WC gives Ba2AgZn3 (Fmmm) a mean density of states in a window of roughly ±0.4 eV centred on EF of 0.630 states/eV per atom.

PBEsol gives a (100)-oriented film of Fe₁₀Si (≈10 Å thick, Fe → Ni substitution at the outermost Fe sites) a total magnetic moment per atom of 1.98 μB per atom.